Computed values

compound  symmetry  theory  calculated band gap [eV]  lab value
aluminium tantalate  Cmmm, orthorhombic  HSE06@PBE  3.79  -
AlN  Fm-3m  PBE0@PBE  6.69  AlN (hexagonal): band gap = 6.2 eV (300 K, direct)